Computed values

Crystal & Space group & System & Method & Electron effective mass [mₑ] \\
\hline
Fr2NiH4 & I4/mmm & at 1.5 GPa & r2SCAN meta-GGA & 0.47 \\